DFT results

When ordered CdSe0.25S0.75 in P-43m, cubic (wavelength: 405, thickness: 500, diameter: 20, bias: 1.2, gap: HSE06, bands: semilocal) is calculated with HSE06, with r²SCAN's spin-orbit correction, the calculated band gap energy Eg of the photodiode material is 1.90 eV. When F1 O3 Ru2 in Amm2, orthorhombic (double counting: following, bands: r2scan, kelvin: 600) is calculated with r²SCAN+DMFT at 600 K (remark: with mostly assumed scattering), the paramagnetic DMFT electronic thermal conductivity at 600 K is 8.7 W/m-K. When Al3 H2 Na1 O6 in R-3m, rhombohedral is calculated with a symmetry test for piezoelectricity, the (e31,f²/ε)_max is 0.0 GPa, the piezoelectric d coefficient for hydrostatic loading is 0.0 pC/N, the maximum shear piezoelectric coefficient is 0.0 pC/N and the highest piezoelectric coupling k² for thickness-shear vibration is 0.0 %. When the (001) surface of N1 Ta1 W2 in P4/nmm, tetragonal is calculated with r2SCAN meta-GGA, the E_vac − EF is 2.7 eV. When Na2AgCu3O6 in P-1 is calculated with r²SCAN+U, the V/N is 11 Å^3/atom. We ran r2SCAN meta-GGA on Ho1 O6 Rh3 in C2/m, monoclinic and found that its V/N is 12 Å^3/atom. When CsYHf2Te6 in Cmc21 is calculated with r²SCAN+rVV10, the net magnetization is 0.0 μB per atom. We ran DFT (PBEsol) on Sc4N3 in R-3m and found that its ρ(300 K) is 18 micro-ohm cm. When Y5Ge3 in P63/mcm is calculated with r2SCAN meta-GGA, the modulus of elasticity in shear is 56 GPa and the Young modulus is 133 GPa. We ran r2SCAN meta-GGA on Ca1 N5 Ti4 in R-3m, rhombohedral and found that its V/N is 10 Å^3/atom. We ran Boltzmann equation in PET-OMat, on a structure that the potential relaxed and DFT didn't on Li1 Mo1 O2 in R-3m, rhombohedral (temperature: 300) and found that its average fractional linewidth Γ/ω at T = 300 K from the phonon BTE with an ML potential is 12.36 %. We ran r2SCAN meta-GGA on B6 Ba2 Ir3 Os3 Sr1 in Cmme, orthorhombic and found that its net magnetization is 0.0 μB per atom.